When KLiO₄Pu₂ (Cmcm) is calculated with r²SCAN+U, the magnitude of the spin contribution to the plutonium magnetic moment in the presence of SOC is 4.18 μ_B and the spin contribution to the total magnetic moment with SOC is 9.71 μB per formula unit. We ran r²SCAN+rVV10 on Ce₃Na₃PaS₈ (R3̄m) and found that its magnitude of the spin contribution to the cerium magnetic moment in the presence of SOC is 0.99 μ_B, its magnitude of the spin contribution to the protactinium magnetic moment in the presence of SOC is 0.77 μ_B and its spin contribution to the total magnetic moment with SOC is 3.90 μB per formula unit. When CuIrMg₂O₆ (P2₁/c) is calculated with r²SCAN, the magnitude of the spin contribution to the copper magnetic moment in the presence of SOC is 0.32 μ_B and the magnitude of the spin contribution to the iridium magnetic moment in the presence of SOC is 0.82 μ_B. We ran r²SCAN+rVV10 on Bi₂NpS₆Tl₃ (C2/m) and found that its magnitude of the spin contribution to the neptunium magnetic moment in the presence of SOC is 3.45 μ_B. When WOF3 (C2/m) is calculated with r²SCAN+U+rVV10, the magnitude of the spin contribution to the tungsten magnetic moment in the presence of SOC is 0.40 μ_B. We ran r²SCAN on BaCoCm₂S₅ (I4/mcm) and found that its magnitude of the spin contribution to the cobalt magnetic moment in the presence of SOC is 2.26 μ_B and its Cm-site μ_spin magnitude (incl. SO coupling) is 6.53 μ_B. We ran r²SCAN on Ta3V2Ga3 (P63/mcm) and found that its magnitude of the spin contribution to the vanadium magnetic moment in the presence of SOC is 1.22 μ_B. We ran r²SCAN on CrIr₂Mo (I4/mmm) and found that its magnitude of the spin contribution to the molybdenum magnetic moment in the presence of SOC is 0.51 μ_B and its magnitude of the spin contribution to the chromium magnetic moment in the presence of SOC is 2.34 μ_B. When Fe₃S₄Tl₂ (Ibam) is calculated with r²SCAN, the magnitude of the spin contribution to the iron magnetic moment in the presence of SOC is 3.19 μ_B and the magnitude of the spin contribution to the sulfur magnetic moment in the presence of SOC is 0.11 μ_B. We ran r²SCAN+rVV10 on CrCuTe₄ (P2/m) and found that its magnitude of the spin contribution to the chromium magnetic moment in the presence of SOC is 3.08 μ_B. When Cs₂IrO₄Rb₂ (C2/m) is calculated with r²SCAN, the magnitude of the spin contribution to the iridium magnetic moment in the presence of SOC is 1.11 μ_B and the magnitude of the spin contribution to the oxygen magnetic moment in the presence of SOC is 0.27 μ_B. When FeAuSb4 (P2/m) is calculated with r²SCAN, the magnitude of the spin contribution to the iron magnetic moment in the presence of SOC is 1.90 μ_B. We ran r²SCAN on CoIrV (P6₃/mmc) and found that its magnitude of the spin contribution to the vanadium magnetic moment in the presence of SOC is 0.63 μ_B and its magnitude of the spin contribution to the cobalt magnetic moment in the presence of SOC is 1.28 μ_B. We ran r²SCAN on LiY2IrO6 (P21/c) and found that its magnitude of the spin contribution to the iridium magnetic moment in the presence of SOC is 0.71 μ_B. When BiCuIrO₆ (Pc) is calculated with r²SCAN, the magnitude of the spin contribution to the copper magnetic moment in the presence of SOC is 0.71 μ_B and the magnitude of the spin contribution to the iridium magnetic moment in the presence of SOC is 0.62 μ_B. When CaRhSb2 (P4/nmm) is calculated with r²SCAN, the magnitude of the spin contribution to the rhodium magnetic moment in the presence of SOC is 0.27 μ_B and the spin contribution to the total magnetic moment with SOC is 0.33 μB per formula unit. When MnAu5Zn4 (P4/mmm) is calculated with r²SCAN, the magnitude of the spin contribution to the manganese magnetic moment in the presence of SOC is 4.20 μ_B and the spin contribution to the total magnetic moment with SOC is 4.38 μB per formula unit. When Cl₆HgK₂Mn (P1̄) is calculated with r²SCAN+U+rVV10, the magnitude of the spin contribution to the manganese magnetic moment in the presence of SOC is 4.45 μ_B. We ran r²SCAN on CmHTe (P-6m2) and found that its Cm-site μ_spin magnitude (incl. SO coupling) is 6.23 μ_B. When Hf6CrGa2 (P-62m) is calculated with r²SCAN, the magnitude of the spin contribution to the chromium magnetic moment in the presence of SOC is 2.42 μ_B. We ran r²SCAN+rVV10 on Na2NpBr6 (P42/mnm) and found that its magnitude of the spin contribution to the neptunium magnetic moment in the presence of SOC is 2.82 μ_B and its spin contribution to the total magnetic moment with SOC is 2.88 μB per formula unit. When Mn₂VW (P4/mmm) is calculated with r²SCAN, the magnitude of the spin contribution to the vanadium magnetic moment in the presence of SOC is 1.80 μ_B, the magnitude of the spin contribution to the tungsten magnetic moment in the presence of SOC is 0.60 μ_B, the magnitude of the spin contribution to the manganese magnetic moment in the presence of SOC is 2.41 μ_B and the spin contribution to the total magnetic moment with SOC is 1.75 μB per formula unit. When Co₂Ga₃Hf₃Ir (P6̄2m) is calculated with r²SCAN, the magnitude of the spin contribution to the cobalt magnetic moment in the presence of SOC is 0.95 μ_B, the magnitude of the spin contribution to the iridium magnetic moment in the presence of SOC is 0.19 μ_B and the spin contribution to the total magnetic moment with SOC is 0.31 μB per formula unit. We ran r²SCAN+U on Ca₂FeO₆Sb (P2₁/c) and found that its magnitude of the spin contribution to the iron magnetic moment in the presence of SOC is 4.02 μ_B. When CrPaTe₄ (C2/m) is calculated with r²SCAN+rVV10, the magnitude of the spin contribution to the chromium magnetic moment in the presence of SOC is 3.24 μ_B. We ran r²SCAN+U on Ba₄NpO₁₂Zr₃ (Im3̄m) and found that its magnitude of the spin contribution to the neptunium magnetic moment in the presence of SOC is 2.42 μ_B. When LiRbS₅U₂ (I4/mcm) is calculated with r²SCAN, the magnitude of the spin contribution to the uranium magnetic moment in the presence of SOC is 1.75 μ_B. We ran r²SCAN+rVV10 on Hg3PuSe2Cl6 (C2/m) and found that its magnitude of the spin contribution to the plutonium magnetic moment in the presence of SOC is 3.67 μ_B. We ran r²SCAN+rVV10 on AgPuTe₂ (P4̄2₁m) and found that its magnitude of the spin contribution to the plutonium magnetic moment in the presence of SOC is 4.75 μ_B and its spin contribution to the total magnetic moment with SOC is 4.86 μB per formula unit. We ran r²SCAN on MgO₈Pb₂Pu (Cmmm) and found that its magnitude of the spin contribution to the plutonium magnetic moment in the presence of SOC is 1.84 μ_B. When Cl₆CsPuSr (P3̄1c) is calculated with r²SCAN+rVV10, the magnitude of the spin contribution to the plutonium magnetic moment in the presence of SOC is 4.55 μ_B and the spin contribution to the total magnetic moment with SOC is 4.86 μB per formula unit. When Cl₆In₂Pu (P2₁/c) is calculated with r²SCAN+U, the magnitude of the spin contribution to the plutonium magnetic moment in the presence of SOC is 3.70 μ_B and the spin contribution to the total magnetic moment with SOC is 3.86 μB per formula unit.